First-principles data

Within DFT (PBEsol), ZrMo2Si6 (C222, no. 21) (remark: doubtful) is found to have a λep of 0.264 and an electron mean free path at 300 K of 7.301 nm.
Within DFT (r2SCAN), AlPd2Ga (Cmcm, no. 63) is found to have a λep of 0.621 and an electron mean free path at 300 K of 7.520 nm.
C15 CaAl2 (Fd-3m, no. 227) was studied in DFT (r2SCAN), where its λep equals 0.338 and its electron mean free path at 300 K equals 12.00 nm.
RuAl (P2_13, no. 198) (on the lattice of PtAl) was studied in DFT (r2SCAN), where its λep equals 0.544 and its electron mean free path at 300 K equals 2.376 nm.
NbVN2 (Pmm2, no. 25) (2 + 2 superlattice) was studied in DFT (r2SCAN) (remark: doubtful), where its λep equals 0.138 and its electron mean free path at 300 K equals 13.77 nm.
ZrAgInAl (Pmmm) (on the lattice of ZrZnInAl) was studied in DFT (PBEsol), where its λep equals 0.205 and its electron mean free path at 300 K equals 14.27 nm.
Within DFT (PBEsol), Ta3CN2 (Cm, no. 8) is found to have a λep of 0.305 and an electron mean free path at 300 K of 6.371 nm.
Within DFT (r2SCAN), Ru3Rh2Al5 (P2/m, no. 10) (on the lattice of Ru3Ni2Al5) is found to have a λep of 0.233 and an electron mean free path at 300 K of 15.42 nm.
Within DFT (PBEsol), WZrSi2 (P2_1/m, no. 11) (on the lattice of WTiSi2) is found to have a λep of 0.395 and an electron mean free path at 300 K of 5.859 nm.
Within DFT (PBEsol), L12 Ni3Sn (Pm-3m, no. 221) (remark: doubtful) is found to have a λep of 0.094 and an electron mean free path at 300 K of 19.04 nm.
Within DFT (PBEsol), PtCd2 (Cmcm, no. 63) (on the lattice of PtAg2) is found to have a λep of 0.206 and an electron mean free path at 300 K of 22.23 nm.
Within DFT (PBEsol), Si4C3Ge (P-43m, no. 215) (remark: doubtful) is found to have a λep of 0.215 and an electron mean free path at 300 K of 14.35 nm.
Within DFT (r2SCAN), CoPtSi2 (Pmc2_1, no. 26) is found to have a λep of 0.279 and an electron mean free path at 300 K of 9.342 nm.
ZrWSi (Ima2, no. 46) was studied in DFT (r2SCAN), where its λep equals 0.281 and its electron mean free path at 300 K equals 5.769 nm.
Ag (+2% uniaxial strain along [110]) was studied in DFT (r2SCAN), where its λep equals 0.146 and its electron mean free path at 300 K equals 48.12 nm. In experiments on unstrained Ag (Fm-3m), the electron–phonon coupling constant is 0.11 (tunnelling).
Nb3Mo5 (Fmmm, no. 69) was studied in DFT (r2SCAN), where its λep equals 0.286 and its electron mean free path at 300 K equals 16.89 nm.
Ag3Al (Pmm2, no. 25) (on the lattice of Ag3In) was studied in DFT (r2SCAN) (remark: doubtful: the cells may differ in a second way, such as a distortion that only some of them made, so their differences needn't come from the stated change), where its λep equals 0.542 and its electron mean free path at 300 K equals 10.38 nm.
Within DFT (r2SCAN), Ti2AlN (P6_3/mmc, no. 194) (+3.38% shear strain between [0001] and [11-20]) is found to have a λep of 0.288 and an electron mean free path at 300 K of 7.913 nm.
NbP2 (Immm, no. 71) was studied in DFT (r2SCAN) (remark: doubtful), where its λep equals 0.201 and its electron mean free path at 300 K equals 10.58 nm.
Within DFT (r2SCAN), TaSi (P213) is found to have a λep of 0.344 and an electron mean free path at 300 K of 8.543 nm.
HfZr3C4 (Cmmm) was studied in DFT (r2SCAN), where its λep equals 0.193 and its electron mean free path at 300 K equals 20.95 nm.
MgRuIrGa (F-43m, no. 216) (on the lattice of MgRuIrSn) was studied in DFT (PBEsol), where its λep equals 0.769 and its electron mean free path at 300 K equals 3.148 nm.
Within DFT (r2SCAN), TiNiSi4 (P4/mmm, no. 123) (+0.8% biaxial strain in the (100) plane) is found to have a λep of 0.240 and an electron mean free path at 300 K of 10.81 nm.
Within DFT (PBEsol), RuSi (P21/c) (on the lattice of CoSi) is found to have a λep of 0.293 and an electron mean free path at 300 K of 8.566 nm.